MACE-MPA-0+D3(BJ) (machine-learned potential) gives the (100) surface of orthorhombic KCO2H (Cmcm, No. 63) (8.8 Å thick film) a surface energy of 0.4 J/m2.
MACE-MPA-0 (machine-learned potential) gives the (110) surface of SrCa2Zn3 (P4/mmm) (7.8 Å film) a surface energy of 0.5 J/m2.
r²SCAN gives the (110) surface of orthorhombic Hf2IrNZr (Cmcm, No. 63) (9.3 Å thick film) a surface energy of 2.2 J/m2.
HSE gives the (110) surface of tetragonal AgAu2Zn (P4/mmm, No. 123) (10.4 Å thick film) (remark: doubtful: it includes the strain energy of another functional's geometry) a surface energy of 0.9 J/m2.
GGA-PBEsol predicts that the (100) surface of NiSeO3 (Pnma) (11.7 Å film) (remark: not the ground state) has a surface energy of 0.6 J/m2.
N12-SX predicts that the (001) surface of IrPTe (P21/c) (12.1 Å film) (remark: doubtful: it includes the strain energy of another functional's geometry) has a surface energy of 1.2 J/m2.
optB88-vdW predicts that the (10-10) surface of rhombohedral HfP2Sc (R-3m, No. 166) (5.3 Å thick film) (remark: doubtful: it includes the strain energy of another functional's geometry) has a surface energy of 2.2 J/m2.
HSE predicts that the (100) surface of tetragonal magnesium acetylide (P4_2/mnm, No. 136) (7.8 Å thick film) has a surface energy of 1.1 J/m2.